Calculated properties

At the RPBE on rescaled r2SCAN geometries level, N bound to the O vacancy in tetragonal ruthenium oxide (RuO₂) (P4₂/mnm) (remark: not checked against measurements; run without spin, though r2SCAN would give the crystal moments) shows a log10 of the vacancies per host atom needed to trap half of the N (100 °C) of -68.0, a log10 of the vacancies per host atom needed to trap half of the N (400 °C) of -37.5 and a log10 of the vacancies per host atom needed to trap half of the N (800 °C) of -23.4. At the RPBE on rescaled r2SCAN geometries level, N bound to the Co vacancy in cubic cobalt silicide (CoSi) (P2₁3) (remark: not checked against measurements) shows a log10 of the vacancies per host atom needed to trap half of the N (100 °C) of -10.5, a log10 of the vacancies per host atom needed to trap half of the N (400 °C) of -6.0 and a log10 of the vacancies per host atom needed to trap half of the N (800 °C) of -3.9. According to r2SCAN+rVV10 on rescaled r2SCAN geometries, N bound to the Si vacancy in cubic nickel silicide (NiSi₂) (Fm3̄m) (remark: not checked against measurements) has a log10 of the vacancies per host atom needed to trap half of the N (100 °C) of -3.3, a log10 of the vacancies per host atom needed to trap half of the N (400 °C) of -2.0 and a log10 of the vacancies per host atom needed to trap half of the N (800 °C) of -1.4.